{"formula": "free pair of neutral hydrogen and iodine atoms", "case": "lowest state found, impact parameter b = 0, vs. E_cm", "xc": "scalar-relativistic Hartree-Fock", "remark": "not checked against measurements", "classical turning point at 1000 eV [Å]": 0.2085, "classical turning point at 3000 eV [Å]": 0.1113}
{"formula": "gaseous SnMe3(NH2)", "case": "name: amidotrimethyltin", "xc": "ωB97X-D3(BJ)", "shortest center-to-ligand Sn-C distance [Å]": 2.127, "largest Sn–C separation between centre and ligand [Å]": 2.138, "Sn–N interatomic distance [Å]": 2.037, "smallest angle between two Sn–C bonds at the same Sn atom [°]": 111, "largest ∠C–Sn–C [°]": 113, "smallest carbon–tin–nitrogen angle [°]": 105}